DFT results

Formula & Symmetry & Case & Functional & Volume [Å³ per atom] \\
\hline
HfTiNbSe6 & R3 & - & vdW-DF-cx & 22.0 \\
PtCs$_2$Cl$_2$Br$_2$ & Pmm2, no. 25 & - & SevenNet-0 (machine-learned potential) & 41.7 \\
Ag2NiSn & P4/mmm & - & BLYP & 18.3 \\
AgCuAl$_2$ & P6$_3$mc, no. 186 & - & MACE-MPA-0 (machine-learned potential) & 15.7 \\
TiGeSi & Imm2, no. 44 & - & TPSS & 14.7 \\
GaB$_4$As$_3$PSb & P1, no. 1 & under uniaxial strain of -2.4% in the [100] direction & SG4 & 15.2 \\
In$_6$As$_5$N & P31m, no. 157 & -1% equibiaxial strain in (10$\bar{1}$0) & PBEsol & 25.2 \\
BaPbSe$_3$ & C2/m, no. 12 & - & AM05 & 33.5 \\
TiNbNi & I4mm, no. 107 & - & AM05 & 14.7 \\
Ti$_6$Mo$_3$WAl$_2$ & I4mm, no. 107 & - & PBEsol & 15.6 \\
Hf3SnO8 & I-42m & - & PET-OMAD-S (machine-learned potential) & 11.1 \\
GaAl$_2$N$_3$ & Immm, no. 71 & - & MACE-MPA-0 (machine-learned potential) & 8.8 \\
In$_5$Al$_2$P$_4$As$_3$ & R3m, no. 160 & +2.4% equibiaxial strain in (0001) & r2SCAN+D4 & 25.9 \\
AuAgF$_6$ & P312, no. 149 & - & r2SCAN-L & 14.5 \\
WRuIr2 & I-4m2 & - & PBEsol & 14.2 \\
CdZn$_3$Hg$_2$S$_5$Se & Cm, no. 8 & +3.6% equibiaxial strain in (001) & PET-MAD-S 1.6+D3(BJ) (machine-learned potential) & 23.6 \\